r2SCAN predicts that the Sn₆AsTe₃S₂ (010) surface in C2/m (6.4 Å slab) has a density of states within about 0.2 eV of the Fermi energy of 0.250 states/eV per atom.

r2SCAN gives the SrNiGe₃ (100) surface in I4mm (8.7 Å slab) a mean NN distance of 2.535 Å, a distance between the top and bottom atomic planes of the slab of 6.706 Å and a shortest nearest-neighbor distance of 2.283 Å.

rev-vdW-DF2 gives substitutional Y on the Hf site in ordered Hf₀.₂₅Zr₀.₇₅S₀.₂₅Te₁.₇₅ in P3m1 (sublattice concentration 1/4) (remark: doubtful: it includes the strain energy of another functional's geometry) a substitution energy E_sub of -0.73 eV.

r2SCAN predicts that the ordered Sr₀.₅Ca₀.₅Ag (110) surface in P4/mmm (5.3 Å slab) has a surface energy γ of 0.57 J/m².

PBEsol gives substitutional Ti on the In site in AgCd₂InS₄ in I-42m (sublattice concentration 1/5) a substitution energy E_sub of -1.08 eV.

r2SCAN predicts that substitutional Mo on the Sc site (12-fold site) in Sc₄CSe₃ in Cmmm (sublattice concentration 1/16) has an a-axis length of 7.575 Å, a unit-cell edge length b of 10.62 Å, a cell length c of 3.636 Å, a ⟨dNN⟩ at the dopant site of 2.183 Å and a relative change in volume per atom of -0.942 %.

HSE06 gives AgAuAl₂ in P-1 a computed electronic band gap of 0.00 eV.

HSE06 gives a (001) thin film of YAgS₂ (thickness t ≈ 12 Å (ordered-cell indices)) a VBM depth below vacuum of 6.02 eV.

r2SCAN predicts that substitutional In on the Zn site in YRu₂Zn₂C in P4/mmm (In doping level: 12.5%) has a density of states within about 0.4 eV of the Fermi energy of 0.405 states/eV per atom.

optB88-vdW gives KHg₄Bi₂As in P4/mmm a density of states within about 0.4 eV of the Fermi energy of 0.428 states/eV per atom.

r2SCAN predicts that Ta substituting for Zr (13-fold site) in Zr6CoIn2 in P-62m (1 in 18) has a substitution energy E_sub of 0.96 eV.

PBEsol predicts that TiNi₄P₂ in P4₂/mnm has a wavenumber of the lowest-lying optical phonon at the Brillouin zone centre (negative if imaginary) of 115.5 cm-1.

SCAN gives LaGaSe₂ in Pm (remark: doubtful: it includes the strain energy of another functional's geometry) a formation energy from the elements of -1.56 eV/atom.

OFR2 predicts that substitutional vanadium on the Ti site (site 3 of 3) in ordered MgHf₀.₅Ti₁.₅O₅ in Cm (V doping level: 11.1%) has a total magnetization of the cell of 1 μB and a maximum spin magnetic moment on a single atom of 0.927 μB.

PBEsol+SOC gives the (11-20) face of CsBr (cesium bromide) in P6₃/mmc (12.4 Å slab) a VBM depth below vacuum of 4.98 eV. Measurements on CsBr (Pm-3m) find an ionisation energy of 7.29 eV (photoelectric threshold).

r²SCAN+rVV10 predicts that MoTlOI₄ in P1 (remark: not the ground state) has an a-axis length of 4.014 Å, a unit-cell edge length b of 7.414 Å and a cell length c of 8.187 Å.

HSE06 gives the LaYInGa (110) surface in F-43m (7.9 Å slab) (remark: doubtful: it includes the strain energy of another functional's geometry) a surface energy γ of 0.97 J/m².

r²SCAN+rVV10+SOC gives the Nb₃Ru₄Cu (100) surface in I4/mmm (11.0 Å slab) an E_vac − EF of 4.65 eV.

r2SCAN gives Hg substituting for Zn (14-fold site) in Cu4Zn8Sn in C2/m (1 in 16) a substitution energy E_sub of 0.44 eV.

BEEF-vdW predicts that a nanosheet of As₂O₃ (diarsenic trioxide) in C2 (4-layer stack) has an electron effective mass m* of 1.59 m₀.

HSE12 gives Y₂Au₂ZnHg₂ in Cm a computed electronic band gap of 0.00 eV.

HSE06 predicts that the Y₂Pt₆Al (001) surface in C2/m (6.0 Å slab) has a computed electronic band gap of 0.00 eV.

HSE06 predicts that a neutral Zn vacancy in Pd₆ZnBi in P4/mmm (calculated in a cell of 32 atoms) has a density of states within about 0.4 eV of the Fermi energy of 0.549 states/eV per atom.

LDA gives the CoCu₈ (100) surface in I4/mmm (11.3 Å slab) a density of states within about 0.2 eV of the Fermi energy of 0.777 states/eV per atom, a spin polarisation in the vicinity of the Fermi level of -54.31 % and a maximum spin magnetic moment on a single atom of 1.170 μB.

HSE06 gives the Co₂Pt₄CuAl (010) surface in Cm (5.4 Å slab) a density of states within about 0.2 eV of the Fermi energy of 0.360 states/eV per atom, a spin polarisation in the vicinity of the Fermi level of 18.63 % and a maximum spin magnetic moment on a single atom of 2.521 μB.

r2SCAN predicts that substitutional Te on the Al site in RuAl₂ in Fddd (sublattice concentration 1/32) has an a-axis length of 4.724 Å, a unit-cell edge length b of 8.027 Å, a cell length c of 8.841 Å, an average nearest-neighbor distance at the 10-coordinate dopant site of 2.741 Å and a relative change in volume per atom of 1.629 %.

PBEsol predicts that substitutional Si on the In site (site 3 of 7) in In₇NP₆ in Cm (sublattice concentration 1/21) (remark: doubtful) has a substitution energy E_sub of 0.34 eV.

LDA+U gives Sb substituting for Ti in Ba2TiO4 in P21/c (1 in 4) a total magnetization of the cell of 1 μB and a maximum spin magnetic moment on a single atom of 0.278 μB.

HISS predicts that the SrAuP (001) surface in P2₁3 (13.1 Å slab) has a computed electronic band gap of 0.68 eV.

rev-vdW-DF2 predicts that the Hf₂Nb₃TiC₆ (110) surface in C2/m (9.0 Å slab) (remark: doubtful: it includes the strain energy of another functional's geometry) has a surface energy γ of 2.76 J/m².

HSE06 predicts that BaSn2F5I in Pmma has a computed largest energy gap near the Fermi level of 3.197 eV and a computed energy gap between occupied and unoccupied states of 3.197 eV.

PBEsol predicts that Nb₁₂PtSn₃ in Pmmm has a density of states within about 0.4 eV of the Fermi energy of 1.021 states/eV per atom.